Simulation summary

LDA gives Na2SiSeO6 (R3) a mean high-frequency relative permittivity of 3.267, an isotropically averaged refractive index n(λ → ∞) of 1.807 and a double refraction (n$_e$ − n$_o$) of -0.233.
LDA predicts that rhombohedral BaMg$_2$P$_2$O$_8$ (R-3) has an electron effective mass m* of 0.44 m₀.
MACE-MPA-0 (machine-learned potential) predicts that monoclinic Cd$_3$Cu$_2$ZnO$_6$ (C2) has a Voigt–Reuss–Hill shear modulus of 7.87 GPa, a Young's modulus (Voigt–Reuss–Hill average) of 22.85 GPa, a VRH Poisson's ratio of 0.451, an aggregate compressional wave velocity V$_P$ of 4.230 km s⁻¹, a S-wave velocity of the polycrystalline material of 1.262 km s⁻¹ and a θ$_D$^el of 164.9 K.
PET-OMAD-S (machine-learned potential) gives orthorhombic InB$_2$As$_2$Sb (Imm2) (remark: without LO-TO splitting) a highest phonon wavenumber at q = 0 (without LO–TO splitting) of 629 cm⁻¹.
HSE06 gives tetragonal Ca$_3$Mg$_2$Al (P4/mmm) a mean atomic volume of 29.5 Å3/atom.
rSCAN predicts that trigonal BAl$_2$As$_3$ (P3m1) (remark: doubtful: it includes the strain energy of another functional's geometry) has an E$_{form}$ of -0.25 eV per atom.
PBEsol gives rhombohedral Sr$_2$Ir$_3$Au (R-3m) (remark: without LO-TO splitting) a highest phonon wavenumber at q = 0 (without LO–TO splitting) of 194 cm⁻¹.
r2SCAN gives Ni2CuIn (Fm-3m) a DOS within ~0.2 eV of E$_F$ of 0.586 states/eV per atom, an average Fermi velocity of 5.114 10⁵ m/s, an intraband plasma frequency ω$_p$ (isotropic average) of 6.161 eV, a direction-averaged ρλ of 7.600 10⁻¹⁶ Ω m² and an E − E(I4/mmm) of 21.00 meV per atom.
RPA@r2SCAN predicts that rhombohedral HgPbF$_6$ (R-3) has an E$_{form}$ of -1.74 eV per atom.
PBEsol predicts that hexagonal Nb$_4$C$_2$PS (P-6m2) has a bulk resistivity at room temperature of 31.8 μΩ·cm.
PBEsol gives tetragonal PdCuIn$_2$ (P4/mmm) a DOS within ~0.2 eV of E$_F$ of 0.286 states/eV per atom, an average Fermi velocity of 9.507 10⁵ m/s, a Voigt–Reuss–Hill shear modulus of 25.59 GPa, a Young's modulus (Voigt–Reuss–Hill average) of 71.46 GPa, an elastic constant C$_{11}$ of 126.7 GPa and an elastic constant C$_{12}$ of 105.4 GPa.
HSE06 predicts that tetragonal ordered SrTe$_{0.2}$Se$_{0.8}$ (I4/mmm) (at p = 1 GPa) has a lattice constant a of 4.470 Å, a c-axis length of 31.52 Å, a density ρ of 4.648 g cm⁻³, an average nearest-neighbor distance of 3.104 Å and an average distance from the Te site to its 6 nearest neighbors of 3.198 Å.